Relaxed structures from a DFT study of the recoil ejection of I from the surface of Si(111), with one H on each top Si atom, then modified (H replaced by I: 0.9 per nm²)

They can include metastable forms, forms that only their symmetry keeps from distorting, and reference structures, such as a clean host or a free molecule. Many lattices were held, and may come from another functional. Learned potentials proposed many of the starting structures, and made any amorphous part.

A slab (17 H, 1 I and 54 Si atoms), relaxed in r2SCAN with the first 27 atoms held:
72
Lattice="11.531 0 0 -5.7655 9.9861 0 0 0 25" pbc="T T F"
H 1.922 1.11 2
H 5.765 1.11 2
H 9.609 1.11 2
H 0 4.438 2
H 3.844 4.438 2
H 7.687 4.438 2
H -1.922 7.767 2
H 1.922 7.767 2
H 5.766 7.767 2
Si 1.922 1.11 3.496
Si 5.765 1.11 3.496
Si 9.609 1.11 3.496
Si 0 4.438 3.496
Si 3.844 4.438 3.496
Si 7.687 4.438 3.496
Si -1.922 7.767 3.496
Si 1.922 7.767 3.496
Si 5.766 7.767 3.496
Si 0 0 4.28
Si 3.844 0 4.28
Si 7.687 0 4.28
Si -1.922 3.329 4.28
Si 1.922 3.329 4.28
Si 5.766 3.329 4.28
Si -3.844 6.657 4.28
Si 0 6.657 4.28
Si 3.844 6.657 4.28
Si 3.843 0.003 6.629
Si 7.689 0.003 6.627
Si 11.528 0.003 6.627
Si 1.921 3.33 6.63
Si 5.764 3.33 6.63
Si 9.608 3.328 6.627
Si 0 6.658 6.629
Si 3.843 6.658 6.63
Si 7.685 6.658 6.629
Si 0 2.221 7.417
Si 3.843 2.22 7.419
Si 7.687 2.22 7.416
Si -1.923 5.547 7.411
Si 1.922 5.548 7.419
Si 5.765 5.549 7.419
Si -3.846 8.879 7.41
Si 0.001 8.88 7.41
Si 3.843 8.877 7.417
Si -0.001 2.221 9.769
Si 3.842 2.221 9.772
Si 7.686 2.221 9.769
Si -1.923 5.535 9.765
Si 1.921 5.55 9.772
Si 5.765 5.55 9.772
Si -3.859 8.887 9.764
Si 0.012 8.886 9.764
Si 3.843 8.879 9.768
Si 1.921 1.115 10.538
Si 5.765 1.115 10.538
Si 9.609 1.111 10.531
Si 0.003 4.438 10.538
Si 3.843 4.44 10.534
Si 7.684 4.439 10.538
Si -1.923 7.769 10.472
Si 1.924 7.767 10.538
Si 5.762 7.767 10.538
H 1.913 1.114 12.03
H 5.773 1.114 12.03
H 9.608 1.111 12.024
H -0.003 4.432 12.03
H 3.843 4.44 12.026
H 7.688 4.432 12.03
H 1.927 7.775 12.03
H 5.759 7.774 12.03
I -1.922 7.769 12.959
